We ran HSE06 ΔSCF on a Zr atom (bonded to 6 O at 2.00 to 2.30 Å; 2.5 Å from the defect's centre; 5.0 Å into the amorphous ZrO2 from the interface) at an O vacancy (charge +2; 3.1 Å into the amorphous ZrO2 from the interface) in a stack of amorphous ZrO2 on amorphous Al2O3 (remark: atoms' shifts narrowly missed their lab check; one small model of the interface; includes a wider rearrangement of the stack) and found that its ΔEB(Zr 3d) relative to the same atom in the defect-free system is 0.29 eV.